| compound | space group | case | method | remark | calculated bandgap [eV] |
|---|---|---|---|---|---|
| hexagonal RuCu | P-6m2, No. 187 | - | DFT (LDA) | - | 0.0 |
| monoclinic TaVO5 | P2_1/m, No. 11 | under biaxial strain of +1.5% in the (010) plane | DFT (r2SCAN) | - | 1.9 |
| V3S4 | P63/m | +1.6% uniaxial strain along [11-20] | DFT-PBE | - | 0.0 |
| monoclinic NaAgIn2S4 | C2/m, No. 12 | external pressure of 2 GPa | HSE06@PBE | - | 2.1 |
| rhombohedral SrCaNCl | R3m, No. 160 | under biaxial strain of +3.6% in the (0001) plane, other dimensions fixed | HSE06@PBE | - | 3.0 |
| KBiO2 | R-3m | - | rev-vdW-DF2 | - | 1.0 |
| V7WCN5 | Amm2 | on the lattice of Nb7WCN5 | DFT (r2SCAN) | doubtful | 0.0 |
| tetragonal ordered MgSn0.5Si0.5As2 | I-4, No. 82 | - | PBE0 | - | 2.5 |
| MnCo3 | P4/mmm | - | DFT-PBEsol | - | 0.0 |
| tetragonal BaMg2Pb2 | P4/nmm, No. 129 | under biaxial strain of +1.5% in the (001) plane | AM05 | - | 0.0 |
| trigonal GaInBN3 | P3m1, No. 156 | - | DFT-PBEsol | - | 0.7 |
| β-germanium nitride | - | - | DFT (LDA) | - | 2.3 |
| tetragonal ordered HgSe0.5Te0.5 | P-4m2, No. 115 | ε_[001] = -1.5%, uniaxial | revTPSS | - | 0.0 |
| orthorhombic ordered CoP0.5As0.5 | Pmc2_1, No. 26 | under biaxial strain of -3.6% in the (001) plane | DFT-PBEsol | - | 0.0 |
| orthorhombic AlB2N3 | Amm2, No. 38 | - | HSE06@PBE | - | 3.9 |
| tetragonal Fe6CoPt5 | P4/mmm, No. 123 | fixed Fe6CoNi5 cell | DFT (LDA) | doubtful | 0.0 |
| rhombohedral CaMgC2O6 | R-3, No. 148 | fixed CaCdC2O6 cell | GLLB-SC | - | 8.6 |
| monoclinic ordered Ge0.75Si0.25O2 | C2, No. 5 | uniaxial [100] strain of +3%, laterally clamped | HSE06@PBE | - | 5.4 |
| trigonal ordered ZrGe0.75Sn0.25 | P3m1, No. 156 | - | DFT-PBEsol | - | 0.0 |
| monoclinic PdNi3Ge4 | Pm, No. 6 | ε_[100] = -1%, uniaxial | DFT-PBE | - | 0.0 |
| ZrS2 | - | sheet, +1.5% uniaxial strain along a shortest lattice vector | DFT (LDA) | - | 1.0 |
| tetragonal LaYSc2O6 | P4/mmm, No. 123 | - | DFT-PBE | - | 2.6 |
| WPCl | - | two-dimensional structure | HSE06@PBE | doubtful: the step to a band edge, which was taken from another method's bands, may not hold here | 1.6 |
| tetragonal Y2Si3As4O3 | P-42_1m, No. 113 | - | DFT-PBE | - | 0.9 |